Simulation summary

| crystal | space group | system | experiment | theory | remark | result |
|---|---|---|---|---|---|---|
| Cd₃ZnSeTe₃ | No. 160 | - | - | PET-OMAD-S (machine-learned potential) | without LO-TO splitting | highest Γ-point phonon frequency 212 1/cm |
| HfTiSe₂Te₂ | No. 10 | - | - | HSE06+D3(BJ) | - | calculated VBM–CBM gap 0.00 eV |
| wurtzite CdS | P63mc | +1% uniaxial strain along [11-20] | unstrained CdS (wurtzite, P63mc): band gap 2.42 eV (at Γ) | TASK | - | calculated VBM–CBM gap 2.70 eV |
| Ga₂BiSbO₈ | No. 71 | - | - | DFT-HSE06 | - | volume per atom 11.2 Å^3/atom |
| hexagonal BaBr2 | P-62m | - | - | DFT-PBEsol | - | calculated VBM–CBM gap 3.67 eV |
| NaBeAs | No. 187 | - | - | PET-OMAD-S (machine-learned potential) | - | lowest optical phonon frequency at Γ (imaginary shown as negative) 124.1 1/cm |
| WTiS₂Se₂ | No. 160 | - | - | r2SCAN+rVV10 | - | calculated VBM–CBM gap 0.00 eV |
| GaAlIn2As4 | P2/m | - | - | DFT-r2SCAN | - | average nearest-neighbor distance around Al (CN = 6) 2.686 Å; average nearest-neighbor distance around In (CN = 6) 2.818 Å |